Simulation summary

r²SCAN run on FeCo4 in I4/m, (310) face finished: surface energy = 2.51 J/m²
r²SCAN run on FeAlTiO5 in Cmc2_1, (023) face (remark: may be polar) finished: surface energy = 1.02 J/m²
r²SCAN run on monoclinic ScOF in P21/c, (11-1) surface finished: surface energy = 0.91 J/m²
r²SCAN run on AgCu3V4O12 in Im-3, (110) face finished: surface energy = 0.79 J/m²
r²SCAN run on InGaAsP in R3m, (01-15) face finished: surface energy = 0.78 J/m²
r²SCAN run on Sr3SbBO3 in P6_3/mmc, (10-13) face (remark: may be polar) finished: surface energy = 0.89 J/m²
r2SCAN+rVV10 run on BiSc4Te3 in I4/mmm, (100) face finished: surface energy = 0.58 J/m²
r2SCAN+U run on CuRu3O12 in R3c, (11-23) face (remark: perhaps lowered by a distortion) finished: surface energy = 0.10 J/m²